Calculated properties

LDA gives a (1 0 0) slab of orthorhombic ZrIrCu [Cmcm, no. 63] (8.4 Å thick film) a density of states within about 0.2 eV of the Fermi level of 0.649 states/eV per atom.

HSE12 gives a (0 0 1) slab of tetragonal AgZn4 [I4/mmm, no. 139] (9.6 Å thick film) (remark: doubtful) a density of states within about 0.2 eV of the Fermi level of 0.305 states/eV per atom.

HSE06 gives a (11-20) slab of NiAs-type IrSb (6.0 Å thick film) a density of states within about 0.2 eV of the Fermi level of 0.575 states/eV per atom.

PBEsol predicts that a (10-10) slab of trigonal diniobium carbide (Nb2C) [P-3m1, no. 164] (8.1 Å thick film) has a density of states within about 0.2 eV of the Fermi level of 0.882 states/eV per atom.

PBEsol gives a (0001) slab of rhombohedral Ta2Mo5 [R-3m, no. 166] (12.8 Å thick film) a density of states within about 0.2 eV of the Fermi level of 0.625 states/eV per atom.

r²SCAN predicts that orthorhombic PdAu2In6 [Immm, no. 71] has a density of states within about 0.2 eV of the Fermi level of 0.304 states/eV per atom.

LDA gives tetragonal FePt5 [P4/mmm, no. 123] a density of states within about 0.2 eV of the Fermi level of 1.360 states/eV per atom, a spin polarisation near the Fermi level of 6.42 % and a largest spin moment on one atom of 2.826 μB.

MS-B86bl gives tetragonal MnAlSi [P4/nmm, no. 129] a density of states within about 0.2 eV of the Fermi level of 0.309 states/eV per atom, a spin polarisation near the Fermi level of -45.51 % and a largest spin moment on one atom of 1.779 μB.